compound	symmetry	theory	plasma energy [eV]	rms electron group velocity at EF [×10⁵ m/s]	λ × ρ0 [×10⁻¹⁶ Ω m²]	ωp,min [eV]	maximum Drude plasma frequency [eV]	ρ × λ (best axis) [×10⁻¹⁶ Ω m²]
Cu9Ni4Sc11	Cmmm, no. 65	r2SCAN meta-GGA	3.62	3.50	14.2	2.78	4.58	10.0
Ag2SiTe3	Imm2	r²SCAN+rVV10	0.99	3.14	173	0.60	1.45	89.1
Al2FeIr	P4/mmm, no. 123	r2SCAN meta-GGA	3.07	5.65	31.2	2.81	3.53	25.2
MnRhZn2	I4/mmm, no. 139	r2SCAN meta-GGA	6.25	8.23	10.7	5.80	7.07	9.13